First-principles data

CCHC adsorbed on O-precovered Ir(211) with 5.5 O atoms per nm² (1.09 nm² cell) was studied in rev-vdW-DF2, where its q_ads (Bader) equals -0.60 e, its change in work function due to adsorption equals -0.09 eV and its highest harmonic vibrational frequency of the adsorbate equals 3070 cm-1. CH3CH2OH/Ru(0001) precovered with dmbd at a density of 1.3 nm⁻² (1.59 nm² cell, dmbd: 2,3-dimethylbutadiene) was studied in rev-vdW-DF2, where its q_ads (Bader) equals -0.03 e, its change in work function due to adsorption equals -0.28 eV and its highest harmonic vibrational frequency of the adsorbate equals 3364 cm-1. Within rev-vdW-DF2, RuO4 adsorbed on Ru/Si-terminated CsCl-type RuSi(110) precovered with 7.2 CH3 per nm² (0.97 nm² cell) (remark: the surface itself rearranges; an adsorbed state may be short-lived) is found to have a q_ads (Bader) of -4.33 e, a change in work function due to adsorption of -0.06 eV and a highest harmonic vibrational frequency of the adsorbate of 624 cm-1. Within rev-vdW-DF2, Ru(chd)(CO)3 adsorbed on Al-terminated RuAl(100) precovered with 1.2 chd per nm² (1.61 nm² cell, chd: 1,3-cyclohexadiene) is found to have a q_ads (Bader) of -1.79 e, a change in work function due to adsorption of 0.11 eV and a highest harmonic vibrational frequency of the adsorbate of 3094 cm-1.